First-principles data

r2SCAN run on monoclinic In₈N₇As in Pm, neutral vacant In site (Va_In) (site 5 of 8), 32-atom simulation cell (remark: doubtful: the cell, or its vacuum, may be too small for this result) finished: DOS within ~0.4 eV of E_F = 0.225 states/eV per atom
PET-MAD-S 1.6 (machine-learned potential) run on cubic TiTaCr₄ in F-43m, Nb dopant on a Ti site (Nb_Ti), on 1 of 4 sublattice sites finished: ΔE_sub = 0.22 eV
HSE06 run on rhombohedral Ca₂Pd₃Ag in R-3m, neutral Ag-on-Pd antisite (Ag_Pd), 24-atom simulation cell finished: DOS within ~0.4 eV of E_F = 0.296 states/eV per atom
PET-OMat-S (machine-learned potential) run on tetragonal Sc₄FeRh₃ in I4/mmm (remark: without LO-TO splitting) finished: highest phonon wavenumber at q = 0 (without LO–TO splitting) = 317 cm^-1
HSE06 run on tetragonal FeNi₅ in P4/mmm, (110) surface, 6.9 Å thick finished: calculated energy gap = 0.00 eV
N12 run on monoclinic Cr₃Mn₃O₈ in C2/m, vanadium dopant on a Cr site (site 1 of 2), on 1 of 6 sublattice sites (remark: not the ground state; doubtful: the moment doesn't fit the electron count, so bands are partly filled on this k-mesh) finished: total magnetization of the cell = 39.84 μB, largest on-site spin moment = 4.275 μB
r2SCAN+SOC run on Pb4Sn3S5Se2 in Cm, neutral Pb-on-Sn antisite (site 1 of 3), 42-atom cell, from the pure elements (remark: doubtful: it includes the strain energy of another functional's geometry) finished: formation energy = -0.37 eV
HSE06 run on trigonal Hf₆CoP₂ in P31m finished: DOS within ~0.4 eV of E_F = 0.452 states/eV per atom
OFR2 run on orthorhombic CaAu₂ in Imma, neutral interstitial N atom (Nᵢ), Ca-rich case, periodic cell with 24 atoms (remark: doubtful: it includes the strain energy of another functional's geometry) finished: formation energy = 1.44 eV
HSE06 run on MgZn4S4Se in Imm2, Ga substituting for Mg, 1 in 5 (remark: doubtful: the cell isn't fully relaxed) finished: ΔE_sub = 3.06 eV
r2SCAN-L run on orthorhombic Ca₃PClIBr in Pmmm finished: ΔH_f = -1.95 eV per atom
HISS run on rhombohedral MnHfF₆ in R-3, (10-10) surface, 8.3 Å thick finished: calculated energy gap = 5.88 eV
HSE06 run on Pd3Ni3Ge2Si in P31m, neutral Ge-on-Ni antisite, 27-atom cell, from the pure elements (remark: doubtful: it includes the strain energy of another functional's geometry) finished: formation energy = 2.59 eV
r2SCAN run on orthorhombic CaSc₂SiN₄ in Cmcm, neutral vacant Sc site (Va_Sc), 48-atom simulation cell finished: average outward displacement of the defect's nearest neighbors = 0.106 Å, maximum atomic displacement in the host lattice = 0.173 Å
PET-MAD-S 1.6 (machine-learned potential) run on trigonal TaTi₅C₄Si₂ in P-3m1, neutral vacant Si site (Va_Si), 48-atom simulation cell, with respect to the elemental phases finished: formation energy = 1.98 eV
PBEsol run on monoclinic Pt₂MgGa₂ in Cm finished: DOS within ~0.4 eV of E_F = 0.338 states/eV per atom, formation energy referenced to the P-3m1 phases of Pt₂Mg₃ and Pt₂Ga₃ = -55.89 meV per atom
LDA run on SrTaF7 in P21/m, (010) surface, 3.6 Å film finished: CBM depth below vacuum = 3.20 eV
SevenNet-0+D3(BJ) (machine-learned potential) run on Cs3RbLi4Si2O8 in P1 finished: Voigt–Reuss–Hill shear modulus = 22.44 GPa, modulus of elasticity (Hill average) = 57.56 GPa, highest Γ-point phonon frequency of the simulation cell = 931.4 cm^-1, formation energy referenced to the P-1 phases of Rb₂Li₂SiO₄ and Cs₂Li₂SiO₄ = -0.174 meV per atom, Poisson's ratio (Hill) = 0.283, speed of sound (longitudinal, polycrystalline) = 4.220 km s⁻¹
r2SCAN+D3(BJ)-ATM run on monoclinic W₂Ru₃Ir₃ in Pm, neutral vacant Ir site (Va_Ir) (site 2 of 3), 32-atom simulation cell finished: DOS within ~0.4 eV of E_F = 0.597 states/eV per atom
SevenNet-l3i5 (machine-learned potential) run on 4H-Ge in P63/mmc, Mo substituting for Ge (site 2 of 2), 1 in 32 finished: ΔE_sub = 2.95 eV
PBEsol run on hexagonal Nb₂V₃Rh in P6₃/mmc, Mo dopant on a vanadium site (Mo_V), x_Mo = 16.7% finished: DOS within ~0.4 eV of E_F = 1.058 states/eV per atom
PBEsol run on tetragonal Sc₄Ru₃Fe in I4/mmm, (100) surface, 8.9 Å thick (remark: doubtful) finished: spin polarisation near the Fermi level = -32.89 %
HSE06 run on SrAuBi in P-6m2, (11-20) surface, 9.5 Å film (remark: doubtful: it includes the strain energy of another functional's geometry) finished: E_surf = 0.59 J m-2
HSE06 run on monoclinic SrHOBr in C2/m, F dopant on an O site (F_O), on 1 of 8 sublattice sites finished: ΔE_sub = 2.88 eV